binary-encounter-Bethe (BEB) theory on G0W0 levels//ωB97X-D3(BJ) predicts that gaseous As(vinyl) (name: vinylarsenic) (remark: not checked against measurements) has a σ_ion (total, electron impact, 10 eV) of 0.357 Å², a σ_ion (total, electron impact, 12 eV) of 1.12 Å², a σ_ion (total, electron impact, 15 eV) of 2.51 Å², a σ_ion (total, electron impact, 20 eV) of 4.66 Å², a σ_ion (total, electron impact, 30 eV) of 7.53 Å² and a σ_ion (total, electron impact, 50 eV) of 9.40 Å².
HSE06 on r2SCAN geometries predicts that an In atom (bonded to 4 O and 1 H; to 5 O without the defect; 1.89 Å from the defect) at an O vacancy with one H 2.6 Å away (charge +1; as H on metal; the missing O was bonded to 1 In and 3 Zn; the metals nearest to the vacant site are Zn at 2.4 Å, Zn at 2.6 Å, Zn at 2.7 Å, In at 2.9 Å and Zn at 3.1 Å) in amorphous indium-zinc oxide (1:5 In:Zn) (remark: such values missed their lab check, which had only other elements; a learned potential made the glass; includes a lasting rearrangement of the glass) has a ¹¹⁵In quadrupolar coupling constant C_Q of 211 MHz.
LAK on r2SCAN geometries gives a Ga atom (neighbours O at 1.85, 1.86, 1.89, 1.91 and 2.05 Å; nearest metal Ga at 2.79 Å; 2.59 Å from the defect) at interstitial H (charge +1; as a hydroxyl; nearest metals Ga at 2.3 Å, Ga at 2.6 Å, Ga at 2.8 Å, Ga at 2.8 Å and Ga at 2.8 Å) in amorphous indium-gallium oxide (1:5 In:Ga) (remark: such values missed their lab check; a learned potential made the glass) a quadrupole interaction constant C_Q of the ⁷¹Ga nucleus of -5.1 MHz and an asymmetry η_Q of the quadrupole coupling tensor of 0.45.
PBEsol ΔSCF on r2SCAN+rVV10 geometries gives a C atom (in a molecule with no bond to the surface; bonded to H, 2 C and Mo; one of 12 alike) of intact adsorbed Mo(C6H6)2 on amorphous Al2O3 surface with OH at an areal density of 7.2 nm⁻² (coverage 0.90 per nm²) (remark: not checked against measurements; one small patch, and a learned potential made the glass; the surface is metastable, as it has a lower form) a core-level C 1s binding-energy shift (relative to C bonded to H, 2 C and Mo in gaseous Mo(C6H6)2) of -0.75 eV.
RPBE gives an isolated Sn adatom on Ni(111) a minimum adatom–Ni distance at the TS of the lowest-barrier hop of 2.51 angstrom, a perpendicular height at the transition state for the most favourable hop, referenced to the clean surface's highest atom of 2.11 angstrom, a q_Bader(TS), lowest-barrier hop of 0.44 e and an absolute Hirshfeld spin moment of the adatom at the saddle point of the easiest hop of 0.12 μ_B.
r2SCAN+rVV10 predicts that a free-standing (100) film of 8 cation layers cut from tetragonal (P42/nmc) ZrO2 (indexed on a 3.6 × 3.6 × 5.2 Å cell, with 3 × (O replaced by 2 F) on each face per 37 Å² cell) (remark: not checked against measurements; it may have no barrier to the lower form; only metastable) has an energy relative to the most stable structure found for this film of 68 meV per cation.
r2SCAN molecular dynamics gives a recoiling O atom in disilicon dinitride oxide (sinoite structure, axes c < b < a, bonded to 2 Si, 200-atom cell at 0 K, kicked about 3° off [100], 18° from pointing at a bonded neighbour, on a line that passes 0.5 Å from the Si atom 1.6 Å ahead) (remark: this method missed its lab check in oxides; from the kinematics of one head-on collision with a free atom) a threshold H ion energy for any lasting displacement damage of 153 eV, a threshold He ion energy for any lasting displacement damage of 53.4 eV, a threshold B ion energy for any lasting displacement damage of 35.5 eV, a threshold F ion energy for any lasting displacement damage of 34.5 eV, a threshold Ar ion energy for any lasting displacement damage of 41.9 eV and a threshold As ion energy for any lasting displacement damage of 59.0 eV.
ωB97X-D3(BJ) gives the gas-phase TS for protolytic formation of WO2(OH)2 from WO2(OH)Cl and H2O with release of HCl (singlet path) an absolute frequency of the imaginary mode of 743 cm⁻¹ and a Σq_Hirshfeld (atoms of reactant 1) of -0.10 e.
r2SCAN+rVV10 gives a cluster of 6 In atoms on a MoSe2 monolayer (lowest flat-lying form) a minimum In–In distance within the cluster of 2.98 angstrom, a distance to the nearest surface Se atom of 2.81 angstrom, a Σq_Bader over the cluster atoms of 0.79 e, a Σm_Hirshfeld over the cluster atoms (spin only) of 0.0 μ_B and an adhesion energy relative to the free cluster frozen in its supported geometry (positive = bound) of 2.60 eV.
r2SCAN ΔSCF on r2SCAN+rVV10 geometries gives a Cl atom (in Cl3Si; bonded to Si; one of 2 alike) of reacted SiHCl3 (split into Cl3Si (on Pd) and H (on Pd)) on pristine palladium (111) substrate (coverage 0.95 per nm²) (remark: its lab check passed, but had no case like this; other products may be lower) a BE(Cl 2p3/2) relative to the Fermi edge with single-line experimental calibration of 198.26 eV.
PBEsol gives the band of the torsion of SH bonded to Mo (mixed with the Mo-S stretch of SH bonded to Mo; one mode per cell) at the reacting site after the step O-MoOCl3* + H2S → O-MoOCl2(SH)* + HCl (earlier: MoOCl4 binds at O-H and loses Cl as HCl) on α-cristobalite SiO2(101) with 4.9 single silanols per nm² (1.6 nm² cell) (remark: such values missed their lab check in r2SCAN+rVV10; the product may have lower forms; less sure, as it couples to atoms that were held) a wave number (harmonic) of 426 cm⁻¹.
HSE06 gives N_O defect near the interface between amorphous HfO2 and the amorphous InGa3Zn2O8 beneath it (1.5 Å into the amorphous InGa3Zn2O8 from interface 1, at a site bonded to 2 Ga + 1 Hf) (remark: one site in one model; one charge is only metastable; the glass itself may hold the carrier; includes a wider rearrangement of the stack; not converged with the cell's size; this method missed its lab check) a Fermi level above the amorphous InGa3Zn2O8 VBM at which charge states +1 and 0 have equal formation energy of 3.43 eV, an E_CBM(a-InGa3Zn2O8) − ε(+1/0) of -0.57 eV, a Fermi level above the amorphous HfO2 VBM at which charge states +1 and 0 have equal formation energy of 2.92 eV and an E_CBM(a-HfO2) − ε(+1/0) of 2.64 eV.
optB88-vdW//rev-vdW-DF2 predicts that the dissociation of adsorbed Ir(CH2CHCH2)(CO)3 into adsorbed Ir(CH2CCH2)(CO)3 and H on H-precovered Ir(211) (5.5 H atoms per nm²) (1.82 nm² cell) (remark: the same calculation in rev-vdW-DF2 missed its lab check on clean surfaces' barriers; an adsorbed state may be short-lived; it may split as it lands) has an activation energy (E_a) relative to the adsorbed reactant state of 0.34 eV.
ωB97X-D3(BJ) predicts that the reactant complex of the gas-phase protolysis Al(CH3CH(CH3)O)(CH3)2 + CH3C(O)OH → Al(CH3CH(CH3)O)(CH3C(O)O)(CH3) + CH4 (singlet) has an interatomic distance R(Al-C) for the bond cleaved during the reaction of 2.00 angstrom, a Mayer bond order (MBO) of the Al–C bond cleaved during the reaction of 0.95, an interatomic distance R(H-O) for the bond cleaved during the reaction of 0.99 angstrom, a Mayer bond order (MBO) of the H–O bond cleaved during the reaction of 0.88, a separation of the aluminum and oxygen atoms between which the reaction forms a bond of 1.97 angstrom and a MBO of the Al–O bond that forms in the reaction of 0.48.
HSE06 on r2SCAN geometries predicts that an H atom (neighbours In at 1.79 Å (which has 4 O), In at 2.07 Å (5 O); nearest O at 2.70 and 2.84 Å) at an O vacancy holding two H (charge 0; as two H on metals; the missing O was bonded to 2 In, 1 Ga and 1 Zn; nearest metals In at 2.0 Å, Ga at 2.3 Å, Zn at 2.6 Å, In at 2.6 Å and Zn at 3.5 Å) in low-density amorphous InGaZnO4 (4.75 g/cm³) (remark: such values missed their lab check, which had only other elements; a learned potential made the glass; includes a lasting rearrangement of the glass) has a NQCC C_Q for ²H of 0.068 MHz and an asymmetry η_Q of the quadrupole coupling tensor of 0.10.
transition-state theory with Eckart tunneling on r2SCAN-D4//ωB97X-D3(BJ) predicts that the gas-phase ligand exchange Rh(EtCp)(cod) + AlCl3 → Rh(cod)Cl + Al(EtCp)Cl2 (cod: 1,5-cyclooctadiene) (remark: not checked against measurements; in ωB97M-V at 300 °C it's limited by the products' separation, so only an upper bound; overstated, as the saddle lies below the reactants) has a log10 of the bimolecular rate constant in cm³/(molecule·s) at 100 °C (high-pressure limit) of -25.2, a log10 of the bimolecular rate constant in cm³/(molecule·s) at 200 °C (high-pressure limit) of -21.5, a log10 of the bimolecular rate constant in cm³/(molecule·s) at 300 °C (high-pressure limit) of -19.1 and a log10 of the bimolecular rate constant in cm³/(molecule·s) at 400 °C (high-pressure limit) of -17.4.
PBEsol gives the band of the O-H stretch of hydrogen-bonded OH bonded to two Hf (the lower in wavenumber of 2 such; one mode per cell) at the reacting site after the step O-H* + MoO2Cl2 → O-MoO2Cl* + HCl on OH-terminated monoclinic HfO2(001) (7.6 bridging OH nm⁻²) (1.1 nm² cell) (remark: not checked against measurements; the product may have lower forms; rough, from few k-points) an in-plane IR intensity per cell (x + y) of 3400 km/mol.
HSE06 on r2SCAN geometries predicts that an In atom (bonded to 6 O; 3.95 Å from the defect) at interstitial H (charge -1; as a hydroxyl; nearest metals Zn at 2.6 Å, Zn at 2.6 Å, In at 2.6 Å, In at 2.8 Å and In at 2.8 Å) in a-InGaZnO (In:Ga:Zn = 2:1:3) (remark: such values missed their lab check, which had only other elements; a learned potential made the glass; it may ionize in a larger cell; metals trap two of the electrons, and in HSE06 such forms are almost never as stable as charge +1; includes a lasting rearrangement of the glass) has a ¹¹⁵In quadrupolar coupling constant C_Q of 201 MHz.
ωB97M-V/SMD//B3LYP-D4 gives the aqueous cleavage of the Si-N bond of Si(OSi(OH)3)(OH)2-NHSiH3 (a cluster model of nitride with silica on it) by HF2⁻ with NH4⁺ (3 further explicit waters, etchant at 1 mol/L, its parts already together, associative path) (remark: this method missed its lab check; the change with temperature is unreliable; ωB97M-V's Si-N barriers are far below those from measured etch rates) a Gibbs free energy barrier at 80 °C (largest rise from the reactants or any preceding minimum) of 56.3 kJ mol⁻¹ and a log10 of the pseudo-first-order Eyring rate constant per bond in s⁻¹ at 80 °C and 1 mol/L preassociated etchant of 4.5.
r2SCAN+rVV10 on rescaled r2SCAN geometries predicts that phosphorus interstitial migration in iridium(IV) oxide [P42/mnm, tetragonal] (remark: not checked against measurements; reaching this path from the most stable site may cost more) has an activation barrier for 3D migration neglecting zero-point vibrational energy of 2.95 eV and an energy barrier to diffusion in 3D with zero-point vibrational energy from r2SCAN of 2.91 eV.
rev-vdW-DF2 predicts that one indium atom incorporated on the titanium sublattice of TiSi at 5.1 Å below the Si/Ti-terminated (210) face (axes b < c < a) (remark: this method missed its lab check on pure metals) has a substitution energy of In for Ti (In referenced to gas-phase InH3 minus 3/2 H2, Ti to solid Ti) of 1.95 eV.
LAK on r2SCAN geometries predicts that an O atom (bonded to 2 Ga and 1 Zn; 2.75 Å from the defect) at interstitial H (charge -1; as H on metal; nearest metals Ga at 1.7 Å, Zn at 1.7 Å, Ga at 3.0 Å, Ga at 3.1 Å and Ga at 3.2 Å) in amorphous gallium-zinc oxide (5:1 Ga:Zn) (remark: such values missed their lab check; a learned potential made the glass; usually not the lowest form at this charge; includes a lasting rearrangement of the glass) has a ¹⁷O quadrupole coupling C_Q (eQV_zz/h) of 4.50 MHz.
r2SCAN predicts that an In atom (neighbours O at 2.16, 2.23, 2.24, 2.27 and 2.29 Å; H at 1.86 Å; nearest metal Zn at 3.16 Å; 1.86 Å from the defect) at an O vacancy holding one H (charge +1; as H on metal; the missing O was bonded to 2 In and 2 Zn; nearest metals Zn at 2.2 Å, Zn at 2.3 Å, In at 2.3 Å, In at 2.6 Å and In at 3.0 Å) in amorphous indium-zinc oxide (2:1 In:Zn) (remark: not checked against measurements; a learned potential made the glass; without the cell's charged background, about 0.2 eV higher per unit of positive charge; with the core hole its sign may differ) has an initial-state chemical shift of the In 1s binding energy from its mean in the defect-free film of 0.16 eV and an initial-state chemical shift of the In 1s XPS binding energy from the same atom's defect-free value of 0.05 eV.
r2SCAN molecular dynamics predicts that the recoil ejection of GeCl from the surface of Cl-passivated 2×1 Ge(100) surface with each dimer atom capped by a single Cl (kick 25° from the outward normal at a random open azimuth to the group GeCl as a whole, which has 3 Ge-Ge bonds to the surface and whose Ge lies 2.03 Å below the highest atom, 1.28 nm² cell at 0 K, one trajectory after a recoil of 6.356 eV, the departing fragment being the kicked atoms with any ligands that hung on them, less any that have broken away) has a maximum restoring force on the departing fragment of 3.20 eV/Å and a rise of the departing fragment at the greatest force of 0.86 angstrom.
r2SCAN molecular dynamics predicts that the recoil ejection of H from the surface of Si(111), with one H on each top Si atom, then modified (added HF: 5.2 per nm²) (kick along the outward normal to the H atom, which has 1 H-Si bond to the surface and lies 1.44 Å below the highest atom, 1.15 nm² cell at 0 K, one trajectory after a recoil of 4.168 eV) has an out-of-plane kinetic energy of the hydrogen atom at 68.38 fs of 0.02 eV.
HSE06 on r2SCAN geometries predicts that an O atom (bonded to 2 In and 2 Ga at 1.90 to 2.33 Å) in amorphous In-Ga oxide (In:Ga = 2:1) (defect-free, quenched sample 8) (remark: such values missed their lab check; a learned potential made the glass) has a ¹⁷O quadrupole coupling C_Q (eQV_zz/h) of -2.08 MHz.
r2SCAN+rVV10//rev-vdW-DF2 gives CHCCHC* → CCHCC* + H* on Al/Cu-terminated θ-CuAl2(101) (remark: not checked against measurements) a surface reaction energy ΔE, each adsorbate in its own cell of 0.41 eV.
r2SCAN gives Au on Si's site in zinc-blende GeSi [F-43m] (ordered model, charge +1) (remark: rough, as its electronic state depends on the k-points; sensitive to a small gap between the defect's levels) an Au–Ge stretching force constant for the nearest Ge atom of 8.5 eV/Å² and an Au–Ge stretching force constant for the 2nd to 4th nearest Ge atoms of 4.6 eV/Å².
detailed balance with unit sticking on r2SCAN+rVV10//rev-vdW-DF2 predicts that the Rh(acac)(CO)2 surface species (acac = 2,4-pentanedionate) on (100)-oriented Rh (acac: acetylacetonate) (remark: the same calculation in rev-vdW-DF2 missed its lab check on binding energies) has a base-10 logarithm of the desorption rate constant in s⁻¹ at 200 °C of -32.2, a base-10 logarithm of the desorption rate constant in s⁻¹ at 300 °C of -23.1 and a base-10 logarithm of the desorption rate constant in s⁻¹ at 400 °C of -16.7.
r2SCAN+rVV10 predicts that (Si, Sn)-codoped t-HfO2 (P42/nmc) with dopants on 6.25% and 6.25% of cation sites, respectively (stress-free, one quasi-random Hf28Si2Sn2O64 cell) (remark: the tetragonal cell is distorted, and is tetragonal only on average) has an average dynamical charge of Si, Born (transverse) of 3.86 e, an average dynamical charge of Hf, Born (transverse) of 5.19 e, an average dynamical charge of Sn, Born (transverse) of 4.46 e and an average dynamical charge of O, Born (transverse) of -2.53 e.
RPBE on r2SCAN geometries gives Li substituting for Ni in amorphous Ni50Ta50 (mean over sites) (remark: the same calculation in r2SCAN missed its lab check; a learned potential made the glass; some hops end in hardly any well; only 2 sites gave a value; sites were chosen for an easy hop of the host's atom) a ΔE_a vs Ni self-diffusion, vacancy hop (barrier difference − binding) of -0.08 eV.
DD-PBE0 on HSE06 geometries predicts that a scandium–gallium defect pair (ScSi–GaSi) in 4H-carborundum (4H polytype, charge -1, spin 1/2, on the hexagonal site of Si and the quasi-cubic site of Si, about Cs symmetry, nucleus: Si with 4 C at 1.87 to 1.89 Å, 4.51 Å from the atom with the most spin, mean of 2 alike) (remark: the isotropic part lacks core polarization) has an isotropic hyperfine constant a(²⁹Si) of -3.70 MHz and a ²⁹Si anisotropic HFCC A_aniso (A∥ = A_iso + 2A_aniso) of -1.96 MHz.